clean (10-10) surface of AlN, N atom (in C2H6N; bonded to H and 2 C, and to Al of the surface) of reacted Sn(NMe2)4 (split into C4H12N2Sn (on Al and N), C2H6N (on Al and N) and C2H6N (on Al)), coverage 0.59 per nm² by r2SCAN+rVV10 (remark: other products may be lower) => length of the N–H bond 1.03 angstrom, minimum N–C bond length 1.48 angstrom, largest bond length d(N–C) 1.50 angstrom, r(N_ads–Al_surf) 2.02 angstrom, vertical offset Δz from the highest non-H atom of the pre-adsorption surface 1.6 angstrom
OH-terminated amorphous HfO2 (6.7 OH nm⁻²), N atom (in a molecule with no bond to the surface; bonded to H and 2 Si; accepting an H bond from O, donating an H bond to O) of intact adsorbed SiMe3(NHSiMe3), coverage 0.84 per nm² by r2SCAN+rVV10 (remark: one small patch, and a learned potential made the glass) => length of the N–H bond 1.02 angstrom, length of the N–Si bond 1.75 angstrom, H-bond distance as acceptor, measured to the H on the donor O 1.88 angstrom, H···O hydrogen-bond length (as donor) 2.29 angstrom, vertical offset Δz from the highest non-H atom of the pre-adsorption surface 0.7 angstrom